Computed values

Crystal & Space group & System & Functional & Remark & Result & lab value \\
\hline
NaBiCl4 & - & 2D form & RPBE+D3 & doubtful & effective mass of electrons 0.62 mₑ & - \\
Pb3Zr2O7 & I4/mmm & - & PBEsol & - & average volume per atom 15 A^3/atom & - \\
Ge2Sb2Te5 & P1 & P1 order with 50% unlike pairs & PW91 & doubtful: it includes the strain energy of another functional's geometry & formation energy -0.1 eV/atom & Ge2Sb2Te5 (layered tetradymite-like, P-3m1): formation enthalpy -96.16 kJ/mol (298 K, silver-saturated, extrapolated from 455-505 K, EMF of galvanic cells) \\
Ru3Co5 & Pmm2 & -1.5% biaxial strain in the (010) plane & MACE-MPA-0 (machine-learned potential) & - & strain energy per atom 7.811 meV atom⁻¹; mean in-plane stress (negative in compression) -6.972 GPa & - \\
Cs3Rb2Cl5 & P4/mmm & - & HSE06@PBE & - & calculated band gap E_g 6.2 eV & - \\
BaSrTi2S6 & P-6m2 & - & PET-OMAD-S (machine-learned potential) & - & formation energy -1.7 eV/atom & - \\
Pb2TiSnO6 & P4/mmm & - & LDA & - & average volume per atom 12 A^3/atom & - \\
coccinite (HgI2) & - & - & GW (G0W0@PBE) & - & calculated minimum direct band gap 1.875 eV & band gap 2.13 eV (300 K) \\
Fe2CoNi2 & I4mm & - & PET-OMat-S (machine-learned potential) & - & formation energy 0.0 eV/atom & - \\
TiNiCuCd & P4mm & - & MACE-MPA-0 (machine-learned potential) & - & lowest zone-centre optic mode frequency (negative when imaginary) 93.83 cm-1 & - \\
In5Cl9 & R-3c & +1.2% biaxial strain in the (0001) plane & PBEsol & doubtful & hole conductivity effective mass (directional harmonic mean) 2.988 mₑ & - \\
ordered Sn0.25Si0.75 & R3m & +4.5% biaxial strain in the (0001) plane & LDA & - & average volume per atom 25 A^3/atom & - \\
NaGaSe2 & I-42d & - & PBEsol+D3 & - & hole conductivity effective mass (directional harmonic mean) 0.448 mₑ & - \\
Sn2Ge2SeTe3 & - & 2D form & rev-vdW-DF2 & doubtful & E_vac − E_CBM 3.8 eV & - \\
TiNbRu2 & Fm-3m & - & MACE-MPA-0 (machine-learned potential) & without LO-TO splitting & highest phonon wavenumber at q = 0 (without LO–TO splitting) 224 cm-1 & - \\
IrRh & Pmmm & -1.5% uniaxial strain along [001] & r2SCAN & - & lattice constant a 2.711 angstrom; b 3.852 angstrom; unit-cell parameter c 7.994 angstrom; calculated density 17.61 g/cc; mean NN distance 2.656 angstrom; shortest center-to-vertex distance in the Rh coordination polyhedron 2.652 angstrom & - \\